DFT results

We ran rSCAN on Fe at the Pd position in Cu3Au-type Pd3Sn (1 in 24) (remark: doubtful: it includes the strain energy of another functional's geometry) and found that its substitutional energy is 1.0 eV.